compound; space group; theory; result; observed
BaGeSe3; Cmce; r2SCAN+rVV10 shifted to the HSE06 gap; "refractive index for 589 nm light polarised parallel to the a-axis 4.31; nb(589 nm) 2.58; RI at 589 nm (along c) 2.61"; -
CuC3N7H4; P-1; r2SCAN+rVV10 shifted to the HSE06 gap; "index of refraction at 589 nm for light polarized 35° from the c-axis 1.84; principal refractive index at 589 nm (45° from a) 2.00; refractive index n at 11° from [010] (λ = 589 nm) 2.48"; -
CaSn2O5; P-1; r2SCAN shifted to the HSE06 gap; "index of refraction at 589 nm for light polarized 24° from the c-axis 1.92; refractive index n at 15° from [010] (λ = 589 nm) 1.95; principal refractive index at 589 nm (16° from a) 1.96"; -
GdYCu2O2Te2; P4mm; r2SCAN shifted to the HSE06 gap; "ordinary index no at 589 nm (E ⊥ c) 3.12; RI at 589 nm (along c) 3.04"; -
BaCu2GeSe4; I222; r2SCAN+rVV10 shifted to the HSE06 gap; "refractive index for 589 nm light polarised parallel to the a-axis 3.06; nb(589 nm) 2.88; RI at 589 nm (along c) 2.84"; -
PbBi6S10; R-3m; r2SCAN shifted to the HSE06 gap+SOC; "ordinary index no at 589 nm (E ⊥ c) 4.96; RI at 589 nm (along c) 4.30"; -
RaSrAl4O8; Imm2; r2SCAN shifted to the HSE06 gap; "refractive index for 589 nm light polarised parallel to the a-axis 1.69; nb(589 nm) 1.70; RI at 589 nm (along c) 1.68"; -
SrMgSbF; P4/nmm; r2SCAN shifted to the HSE06 gap; "ordinary index no at 589 nm (E ⊥ c) 3.03; RI at 589 nm (along c) 2.82"; -
Cs2KSc3F12; R-3m; r2SCAN shifted to the HSE06 gap; "ordinary index no at 589 nm (E ⊥ c) 1.44; RI at 589 nm (along c) 1.48"; -
Ba3P3O10Cl; Pca2_1; r2SCAN shifted to the HSE06 gap; "refractive index for 589 nm light polarised parallel to the a-axis 1.66; nb(589 nm) 1.68; RI at 589 nm (along c) 1.66"; -
C10H20Cl3NbO2; P-1; r2SCAN+rVV10 shifted to the HSE06 gap; "principal refractive index at 589 nm (23° from a) 1.73; index of refraction at 589 nm for light polarized 11° from the c-axis 1.79; refractive index n at 28° from [010] (λ = 589 nm) 1.80"; -
C7H8O9PbS; P-1; r2SCAN+rVV10 shifted to the HSE06 gap; "principal refractive index at 589 nm (34° from a) 1.64; index of refraction at 589 nm for light polarized 24° from the c-axis 1.92; refractive index n at 32° from [010] (λ = 589 nm) 2.04"; -
Tl2PbCeSe4; P2/m; r2SCAN+rVV10 shifted to the HSE06 gap; "index of refraction at 589 nm for light polarized 51° from the c-axis 3.38; nb(589 nm) 3.39; principal refractive index at 589 nm (33° from a) 3.49"; -
VO2; Pca21; r2SCAN+U shifted to the HSE06 gap; "refractive index for 589 nm light polarised parallel to the a-axis 3.13; nb(589 nm) 3.84; RI at 589 nm (along c) 3.45"; VO2 (P21/c): refractive index 2.51 (at 630 nm)
C26H26N2O3S; P1; r2SCAN+rVV10 shifted to the HSE06 gap; "refractive index n at 52° from [010] (λ = 589 nm) 1.71; index of refraction at 589 nm for light polarized 21° from the c-axis 1.77; principal refractive index at 589 nm (30° from a) 4.47"; -
LaAuTe2; Pbcm; r2SCAN+rVV10 shifted to the HSE06 gap; "refractive index for 589 nm light polarised parallel to the a-axis 4.29; nb(589 nm) 4.31; RI at 589 nm (along c) 4.85"; -
CaAg2SnF8; P2/m; r2SCAN shifted to the HSE06 gap; "principal refractive index at 589 nm (33° from a) 1.57; nb(589 nm) 1.58; index of refraction at 589 nm for light polarized 39° from the c-axis 1.59"; -
LiMn(CO3)(SO4); P2_1; r2SCAN+U shifted to the HSE06 gap; "nb(589 nm) 1.53; refractive index (589 nm, nearly ⊥ bc plane) 1.67; index of refraction at 589 nm for light polarized 5° from the c-axis 1.88"; -
Hf2ON2; P1; r2SCAN shifted to the HSE06 gap; "principal refractive index at 589 nm (53° from a) 2.55; refractive index n at 40° from [010] (λ = 589 nm) 2.58; index of refraction at 589 nm for light polarized 39° from the c-axis 2.59"; -
SrPuRuO6; P-31c; r2SCAN shifted to the HSE06 gap; "ordinary index no at 589 nm (E ⊥ c) 2.67; RI at 589 nm (along c) 2.15"; -
Li2SnS3; C2/c; r2SCAN shifted to the HSE06 gap; "refractive index n for 589 nm light polarised normal to (001) 2.60; nb(589 nm) 2.66; refractive index for 589 nm light polarised parallel to the a-axis 2.66"; -
C30H26Cu3N4O10; P-1; r2SCAN+rVV10 shifted to the HSE06 gap; "refractive index n at 45° from [010] (λ = 589 nm) 1.63; index of refraction at 589 nm for light polarized 53° from the c-axis 2.11; principal refractive index at 589 nm (28° from a) 2.57"; -
CsNaV2Br8; R-3; r2SCAN+U+rVV10 shifted to the HSE06 gap; "ordinary index no at 589 nm (E ⊥ c) 1.89; RI at 589 nm (along c) 1.88"; -
Hg2SiS4; I-42m; r2SCAN+rVV10 shifted to the HSE06 gap; "ordinary index no at 589 nm (E ⊥ c) 2.73; RI at 589 nm (along c) 2.68"; -
K4ZrTe4; P42/nmc; r2SCAN+rVV10 shifted to the HSE06 gap; "ordinary index no at 589 nm (E ⊥ c) 2.33; RI at 589 nm (along c) 2.31"; -
LaGaBr4; C2/m; r2SCAN+rVV10 shifted to the HSE06 gap; "index of refraction for 589 nm light polarized perpendicular to the bc-plane 2.00; nb(589 nm) 2.11; RI at 589 nm (along c) 2.19"; -
Mg6Bi3Sb; Cmc2_1; r2SCAN shifted to the HSE06 gap+SOC; "refractive index for 589 nm light polarised parallel to the a-axis 4.24; nb(589 nm) 4.20; RI at 589 nm (along c) 4.33"; -
NaAuThTe3; Cmcm; r2SCAN+rVV10 shifted to the HSE06 gap; "refractive index for 589 nm light polarised parallel to the a-axis 3.83; nb(589 nm) 3.41; RI at 589 nm (along c) 3.67"; -
EuMg2Sb2; P-3m1; r2SCAN+rVV10 shifted to the HSE06 gap; "ordinary index no at 589 nm (E ⊥ c) 2.61; RI at 589 nm (along c) 3.10"; -
C13H14Cl2N2Zn; P2_1/m; r2SCAN+rVV10 shifted to the HSE06 gap; "principal refractive index at 589 nm (35° from a) 1.67; nb(589 nm) 1.80; index of refraction at 589 nm for light polarized 39° from the c-axis 1.86"; -
CsKPtBi2; Pmma; r2SCAN shifted to the HSE06 gap+SOC; "refractive index for 589 nm light polarised parallel to the a-axis 3.14; nb(589 nm) 2.53; RI at 589 nm (along c) 2.99"; -
Am4Zr3O12; P-1; r2SCAN shifted to the HSE06 gap; "index of refraction at 589 nm for light polarized 56° from the c-axis 2.09; principal refractive index at 589 nm (31° from a) 2.17; refractive index n at 31° from [010] (λ = 589 nm) 2.25"; -